First-principles data

missing O atom near the interface of noncrystalline Al$_2$O$_3$ with the β-Ga$_2$O$_3$($\bar{2}$01) surface, at a depth of 4.4 Å in amorphous Al$_2$O$_3$ from interface 2, 3-fold coordinated by Al; HSE06 hybrid DFT (remark: one site in one model; a nearby site is lower; a lower state of another sort isn't counted; a lower structure may be missing; this method missed its lab check); (+2/+1) CTL referenced to the VBM of β-Ga$_2$O$_3$: 4.05 eV; transition level below conduction band of β-Ga2O3 (+2/+1): 0.14 eV; (+2/+1) charge transition level above the a-Al$_2$O$_3$ VBM: 3.34 eV; (+2/+1) charge transition level below the CBM of amorphous Al$_2$O$_3$: 2.10 eV